Computed values

According to LAK with a full core hole on r2SCAN geometries, an O atom (neighbours Zn at 1.96 Å (which has 4 O), Zn at 2.02 Å (4 O), Zn at 2.09 Å (4 O), In at 2.20 Å (6 O)) in amorphous InGaZnO4 quenched at 3 K/ps (defect-free quenched configuration #7, spectral broadening 1 eV, measured ZnO peak used as the energy calibration standard) (remark: not checked against measurements; a learned potential made the glass) has a peak absorption cross section at the oxygen K edge (1st peak out of 2) of 1.43 Mb and a cross section at the 2nd of 2 maxima in the O K-edge NEXAFS of 0.77 Mb.